- La3Pd4Ge4 (C2/m): GGA-PBEsol density of states within about 0.4 eV of the Fermi level 0.661 states/eV per atom
- L12 FePd₃ (Pm-3m), Rh_Fe, site fraction 1/8: HSE density of states within about 0.4 eV of the Fermi level 0.427 states/eV per atom, spin polarisation near the Fermi level -42.31 %, largest spin moment on one atom 3.808 μB